compound	symmetry	system	theory	remark	result
A-lanthanum oxide	-	chromium substituting for lanthanum (Cr_La), charge -2, spin 5/2, about C1 symmetry, nucleus: O with 1 Cr at 2.03 Å and 3 La at 2.35 to 2.43 Å, 2.03 Å from the atom with the most spin, mean of 2 alike	r2SCAN on HSE06 geometries	this charge is never the stable one; the ground state is unsure	¹⁷O quadrupole coupling constant -1.54 MHz; N↑ − N↓ in the atom's Voronoi cell 0.079 electrons
monoclinic HfO2	P21/c	Bi on Hf's site, charge 0, spin 1/2, about C1 symmetry, nucleus: O with 3 Hf at 2.11 to 2.24 Å and 1 Bi at 2.33 Å, 2.33 Å from the atom with the most spin	r2SCAN on HSE06 geometries	this charge is never the stable one	¹⁷O quadrupole coupling constant -1.95 MHz; N↑ − N↓ in the atom's Voronoi cell 0.066 electrons
ordered Hf₀.₅Zr₀.₅O₂	Pc	tantalum–nitrogen defect pair (Ta_Hf–N_O), polar orthorhombic phase, Hf and Zr in alternate (001) planes, charge +1, spin 1/2, on the O site with 2 Hf and 1 Zr at a mean 2.11 Å, about C1 symmetry, nucleus: O with 1 Ta at 2.15 Å, 2 Zr at 2.17 to 2.31 Å, 1 Hf at 2.18 Å and 1 O at 2.46 Å, 2.63 Å from the atom with the most spin	r2SCAN on HSE06 geometries	this charge is never the stable one	¹⁷O quadrupole coupling constant -2.59 MHz; N↑ − N↓ in the atom's Voronoi cell 0.046 electrons
α-alumina	-	zirconium–nitrogen defect pair (Zr_Al–N_O), charge +1, spin 1/2, about C1 symmetry, nucleus: O with 4 Al at 1.87 to 2.00 Å, 2.73 Å from the atom with the most spin	r2SCAN on HSE06 geometries	-	¹⁷O quadrupole coupling constant 2.14 MHz; N↑ − N↓ in the atom's Voronoi cell 0.021 electrons
zinc oxide	-	manganese substituting for zinc (Mn_Zn), charge 0, spin 5/2, about C3v symmetry, nucleus: O with 3 Zn at 1.96 to 1.97 Å and 1 Mn at 2.03 Å, 2.03 Å from the atom with the most spin, mean of 3 alike	r2SCAN on HSE06 geometries	-	¹⁷O quadrupole coupling constant 1.34 MHz; N↑ − N↓ in the atom's Voronoi cell 0.084 electrons
rutile germanium dioxide	-	nitrogen–nitrogen defect pair (N_O–N_O), charge 0, spin 1, about C2h symmetry, nucleus: O with 3 Ge at 1.88 to 1.90 Å, 2.47 Å from the atom with the most spin, mean of 2 alike	r2SCAN on HSE06 geometries	-	¹⁷O quadrupole coupling constant 7.38 MHz; N↑ − N↓ in the atom's Voronoi cell 0.003 electrons
β-gallium oxide	-	tungsten substituting for gallium (W_Ga), charge +1, spin 1, on the Ga site with 6 O at a mean 2.00 Å, about C1 symmetry, nucleus: O with 2 Ga at 1.84 to 1.95 Å and 1 W at 2.04 Å, 2.04 Å from the atom with the most spin	r2SCAN on HSE06 geometries	-	¹⁷O quadrupole coupling constant 4.68 MHz; N↑ − N↓ in the atom's Voronoi cell 0.106 electrons
magnesium oxide	-	fluorine–fluorine defect pair (F_O–F_O), charge +1, spin 1/2, about D2h symmetry, nucleus: O with 6 Mg at 2.02 to 2.14 Å, 2.02 Å from the atom with the most spin, mean of 4 alike	DD-PBE0 on HSE06 geometries	this charge is never the stable one; the sign means little, as η is near 1	¹⁷O quadrupole coupling constant -0.27 MHz
hafnium silicate	I4₁/amd	scandium substituting for hafnium (Sc_Hf), charge 0, spin 1/2, about C1 symmetry, nucleus: O with 1 Si at 1.63 Å, 1 Sc at 2.17 Å and 1 Hf at 2.20 Å, 2.62 Å from the atom with the most spin	HSE06 hybrid DFT	a lower, rearranged state exists; the sign means little, as η is near 1	¹⁷O quadrupole coupling constant 3.19 MHz; asymmetry parameter η 0.96
monoclinic zirconia	P2₁/c	ruthenium substituting for zirconium (Ru_Zr), charge -1, spin 1/2, about C1 symmetry, nucleus: O with 1 Ru at 2.00 Å and 2 Zr at 2.05 to 2.08 Å, 2.0 Å from the atom with the most spin	r2SCAN on HSE06 geometries	-	¹⁷O quadrupole coupling constant -3.54 MHz; N↑ − N↓ in the atom's Voronoi cell 0.024 electrons